Simulation summary

| Compound | Space group | System | Method | Remark | Formation energy [eV] |
|---|---|---|---|---|---|
| SnAl₂Ag₉ | No. 123 | neutral Ag vacancy (V_Ag) (site 2 of 4), vs. pure elements, 24 atoms/cell | HSE | doubtful: it includes the strain energy of another functional's geometry | 0.8 |
| W₃GeSi₅ | No. 42 | neutral Ge-on-W antisite (Ge_W) (next to 3 Ge and 7 Si), vs. pure elements, 27 atoms/cell | r²SCAN+D3(BJ) | - | 5.4 |